Simulation summary

1. outward diffusion of O at the Rh(111) surface, 1.8 O atoms/nm², from its most stable site 2.15 to 4.3 Å deep to that up to 2.15 Å deep: RPBE + harmonic transition-state theory on rescaled rev-vdW-DF2 geometries and vibrations rate constant at 200 °C expressed as log₁₀(k/s⁻¹) -4.2, rate constant at 300 °C expressed as log₁₀(k/s⁻¹) -1.1, rate constant at 400 °C expressed as log₁₀(k/s⁻¹) 1.0